Computed values

According to r2SCAN+U, monoclinic Cu2ZnNiO4 (space group C2/m) has an energy of formation of -1.09 eV per atom. According to r²SCAN, tetragonal BeP2N4 (space group I-42d) has an energy of formation of -0.72 eV per atom. According to an independent-particle absorption spectrum (r2SCAN, shifted to HSE06's gap), tetragonal Ba2CaMg2As2F4 (space group I4/mmm) (gap: HSE06, wavelength: 193, thickness: 500) has a calculated height of the onset of absorption above the band gap of 0.83 eV, a refractive index at 193 nm of 1.04 and a birefringence at 193 nm of 0.045. According to r2SCAN, quasi-harmonic to first order, tetragonal W2Re2Al3 (space group I4/mmm) has a mean linear thermal expansion at 300 K by r2SCAN of 6.5 10⁻⁶/K, a mean linear thermal expansion from 300 to 1000 K by r2SCAN of 7.2 10⁻⁶/K, a mean Grüneisen parameter at 300 K by r2SCAN of 1.74 and a thermal pressure coefficient at 300 K by r2SCAN of 4.45 MPa/K. At the Ziman's formula (on r2SCAN's electron-phonon coupling, with PBEsol's spin-orbit correction) level, orthorhombic Pd2Au3 (space group Cmcm) (spin-orbit: if heavy) shows a rise of the phonon-limited resistivity with temperature at 300 K in r2SCAN, with any correction for spin-orbit coupling of 0.349 % per K. According to HSE, rhombohedral Cs4PrDy2BiSeS7 (space group R3m) (remark: 4f levels left out) has a calculated least direct gap of 2.61 eV. At the r2SCAN+rVV10 level, monoclinic Bi2Sb2TeSe5S2 (space group Cm) shows a density of 6.20 g/cm³, an energy above competing phases of 33 meV/atom and a cohesive energy of 3.02 eV/atom. At the r²SCAN level, the (103) surface of NaCu2Ga8 (space group I4/mmm) shows a work function of 3.92 eV. According to r2SCAN+rVV10, Reuss's bound at 300 K, cubic NbRhGe (space group F-43m) has a Reuss bulk modulus at 300 K by r2SCAN of 189.7 GPa. According to r²SCAN, monoclinic CuVMoO6 (space group C2) has a volume of 10.9 Å³ per atom. According to r2SCAN, quasi-harmonic to first order, rhombohedral LaOF has a mean linear thermal expansion at 300 K by r2SCAN of 12.0 10⁻⁶/K, a mean linear thermal expansion from 300 to 1000 K by r2SCAN of 13.0 10⁻⁶/K, a mean Grüneisen parameter at 300 K by r2SCAN of 1.84, a thermal pressure coefficient at 300 K by r2SCAN of 4.15 MPa/K, a thermal expansion along a at 300 K by r2SCAN of 10.5 10⁻⁶/K and a thermal expansion along b at 300 K by r2SCAN of 10.5 10⁻⁶/K. According to r²SCAN, monoclinic Y2IrO6 (space group P21/c) has an energy of formation of -2.47 eV per atom. At the r²SCAN level, the monoclinic TiTaSbO6(31-1) surface (space group C2) shows a surface energy of 0.88 J/m². According to DD-RSH-CAM with spin-orbit coupling, tetragonal CuBe2AlTe4 (space group I-4) has a calculated band gap of 2.36 eV. According to anisotropic Eliashberg theory in r2SCAN, rhombohedral ScNb2MoC3H (space group R3m) (spin-orbit: if heavy) has a superconducting temperature by anisotropic Eliashberg theory in r2SCAN, with any correction for spin-orbit coupling of 18.8 K. At the r2SCANh level, cubic AlRe3O12 (space group Ia-3) shows an electronic permittivity of 2.37, a lowest optical vibration at Γ of -44 cm⁻¹ and a highest vibration at Γ, with the longitudinal shift of 1082 cm⁻¹. According to r²SCAN, the cubic K6Mg3As4S12(310) surface (space group I-43d) (remark: perhaps lowered by a distortion) has a surface energy of 0.45 J/m². At the HSE level, Ag3Sn2Ge3P6 (space group I-43m) (carriers: electrons) shows a least vertical distance from the electrons' band to the next, near its edge, in HSE06, up to 5 eV of 0.18 eV. According to r²SCAN, orthorhombic Li3Be3As2P (space group Cmcm) has a shear modulus of 40 GPa and a Young's modulus of 96 GPa. At the r²SCAN level, hexagonal Mg3In3Ge2 (space group P63/mcm) shows a ratio of the second-greatest to the greatest of the three principal plasma energies of 0.64, a share of sunlight that a flat surface absorbs of 17 %, a transmittance of daylight through a film 10 nm thick of 12 %, a plasmonic quality −ε1/ε2 at 532 nm of 1.70, a reflectance at 532 nm of 84 % and a contrast of the reflectance between polarisations at 532 nm of 9 points. According to GGA-PBEsol, cubic VW3 (space group Fm-3m) has a volume of 15.0 Å³ per atom. According to GGA-PBEsol, orthorhombic Yb2GaSi (space group Amm2) has a net moment of 0.00 μB per atom. At the HSE level, NiMn(BO3)2 (space group R-3) (temperature: 300) (remark: without scattering by spins) shows a lattice thermal conductivity in its best direction at 300 K by the Boltzmann equation in HSE06 of 24.44 W/(m K), a mean lattice thermal conductivity with one isotope of each element at 300 K by the Boltzmann equation in HSE06 of 22.54 W/(m K), a lattice thermal conductivity along a at 300 K by the Boltzmann equation in HSE06 of 24.44 W/(m K), a lattice thermal conductivity along b at 300 K by the Boltzmann equation in HSE06 of 24.44 W/(m K) and a lattice thermal conductivity along c at 300 K by the Boltzmann equation in HSE06 of 17.26 W/(m K). At the r2SCAN+rVV10 level, monoclinic Zn(IO3)2 (space group P21) shows a change of the mean refractive index with pressure of 36.93 10⁻³ per GPa, a largest stress-optic coefficient of 34.61 per TPa, a largest acousto-optic figure of merit for longitudinal sound of 87.20 10⁻¹⁵ s³/kg and a largest Brillouin figure n⁷p²/ρv of 1117.7 10⁻⁹ m² s/kg. According to r²SCAN, Ba3Zn2Ge4 (space group P-62m) has an energy of formation of -0.62 eV per atom. According to AMSET (r2SCAN's bands fitted to HSE06's, without spin-orbit coupling), alpha-PbO2-type GeO2 (temperature: 300, bands: hse06, carriers: electrons, doping: 19) has a Seebeck coefficient with 10¹⁹ electrons per cm³ at 300 K by AMSET of -109 μV/K, a peak power factor with electrons at 300 K by AMSET of 4.5 μW/(cm K²), a peak power factor with electrons at 300 K by AMSET along the best axis of 4.7 μW/(cm K²), a ratio of the best axis's peak power factor with electrons at 300 K by AMSET to the worst axis's at that doping of 1.1 and a peak figure of merit with electrons at 300 K for an assumed lattice of 0.13. According to r2SCAN+rVV10, rhombohedral Sn2SbTe2 (space group R3m) has a density of 6.40 g/cm³, an energy above competing phases of 14 meV/atom and a cohesive energy of 3.16 eV/atom. According to HSE, HgZn2Se3 (space group Cmc21) has a calculated band gap of 1.45 eV. At the HSE level, monoclinic NaCu2SiS2F3 (space group P2) shows a calculated least direct gap of 2.41 eV, a density of 2.97 g/cm³ and an energy above competing phases of 79 meV/atom. According to r2SCAN, for the best-conducting or the mean polarisation, cubic Ta2NbRh (space group Fm-3m) (remark: above a zero of ε1 at 0.46 eV that is too damped to count) has an energy of the lowest plasmon for the best-conducting or the mean polarisation of 11.23 eV. At the r²SCAN level, orthorhombic Co2Pt (space group Immm) shows a net moment of 1.45 μB per atom. At the r2SCAN+rVV10 level, Tl3PbZrTe4I (space group C2/c) shows a volume of 34.9 Å³ per atom.